Calculated properties

We ran r2SCAN meta-GGA on Ti2TcRu (Fm-3m, no. 225) and found that its ΔEf is -0.7 eV per atom.
When Ti2GeSi3(111) (C222_1, no. 20) is calculated with r2SCAN meta-GGA, the surface formation energy is 1.7 J m-2.
We ran r2SCAN with the coupling to phonons on Sc2O (I4_1/amd, no. 141) and found that its electronic heat capacity coefficient calculated with r2SCAN, after any correction for spin-orbit interaction is 3.32 mJ/(mol K²).
We ran r2SCAN meta-GGA on half-Heusler TiPdSn and found that its net magnetic moment μ is 0.0 μB/atom.